At the r²SCAN level, PtRuGeSi [Pm] shows a formation energy from the elements of -0.54 eV/atom.
According to MS2, BaHfN2 [P4/nmm] has a formation energy from the elements of -1.36 eV/atom.
According to HSE06, LuNiC2 [P4/nmm] has a formation energy from the elements of -0.28 eV/atom.
According to WC, Hf3SiO8 [I-42m] (remark: doubtful: it includes the strain energy of another functional's geometry) has a formation energy from the elements of -3.49 eV/atom.
At the SCAN+rVV10 level, Cd5Cu [Pmmm] (remark: doubtful: it includes the strain energy of another functional's geometry) shows a formation energy from the elements of 0.05 eV/atom.
At the r²SCAN level, V2RhPt [P4/mmm] shows a formation energy from the elements of -0.51 eV/atom.
According to PET-OMat-S (machine-learned potential), HfNi3Si4 [Pm] has a formation energy from the elements of -0.42 eV/atom.
At the MS-PBEl level, LaFeIrSi2 [I-4m2] (remark: doubtful: it includes the strain energy of another functional's geometry) shows a formation energy from the elements of -0.76 eV/atom.
At the vdW-DF-C09 level, Mg2Zn3SSe4 [R3m] (remark: doubtful: it includes the strain energy of another functional's geometry) shows a formation energy from the elements of -0.92 eV/atom.
At the r2SCAN+D3(BJ) level, RbAg2PS4 [I-42m] shows a formation energy from the elements of -0.65 eV/atom.
According to vdW-DF-cx, ZrNbIr10 [C2/m] (remark: doubtful: it includes the strain energy of another functional's geometry) has a formation energy from the elements of -0.42 eV/atom.
According to LDA, Tl2Ga2S3Se [R3m] (remark: doubtful: it includes the strain energy of another functional's geometry) has a formation energy from the elements of -0.42 eV/atom.